Computed values

crystal & symmetry & functional & remark & result \\
\hline
TeSe2 & P21/c & r²SCAN & - & r2SCAN gap without SOC 0.91 eV \\
Ba$_{2}$FeO$_{4}$ & #14 & HSE & - & theoretical direct gap E$_{g}$^dir 2.48 eV \\
RbAgYCl$_{5}$ & #15 & r2SCAN+rVV10 & - & EFG tensor eigenvalue V$_{zz}$ for Y 3.66 ×10²¹ V/m²; EFG asymmetry parameter η at the Y site 0.69 \\
CrFe3 & Pm-3n & r²SCAN & - & DOS at the Fermi level 0.52 per eV per atom \\
Sc2PdGe & P21/m & r²SCAN & - & magnitude of e²qQ/h at the Ge site 21.0 MHz; highest Ge NQR frequency 3.46 MHz \\
Y2Ru2Ge & C2/c & r²SCAN & metallic, and in good metals electrons carry most of the heat & ratio of bulk modulus to shear modulus 2.99; longitudinal sound velocity 4.73 km s⁻¹; transverse sound velocity 2.28 km s⁻¹; Debye velocity 2.56 km s⁻¹; Debye temperature T$_{D}$ 280 K; theoretical minimum κ$_{L}$ 0.70 W/(m·K) \\
Au$_{4}$In$_{2}$SnBi & #69 & r²SCAN & - & L* 92; color coordinate a* -2; CIELAB b* (+ yellow, − blue) -1; CIELAB chroma C* 3 \\
LaRhSn$_{2}$ & #63 & r²SCAN & - & formation energy from the elements -0.84 eV atom⁻¹ \\
Cs4Sr3F10 & I4/mmm & r²SCAN & - & minimum Sr–F interatomic distance 2.38 Å; minimum Cs–F interatomic distance 2.86 Å \\
MgHfPt2 & Cmcm & r²SCAN & - & L* 80; color coordinate a* 5; CIELAB b* (+ yellow, − blue) 24; CIELAB chroma C* 24 \\
Sr$_{3}$YCr$_{2}$O$_{8}$ & #1 & r2SCAN+U & - & m$_{h}$* along [1−10] 1.3 m0; m$_{h}$* along [110] 31 m0 \\
SrLa$_{2}$Fe$_{2}$O$_{7}$ & #139 & r2SCAN+U & - & hull distance 5 meV per atom; calculated density 6.22 g/cm³ \\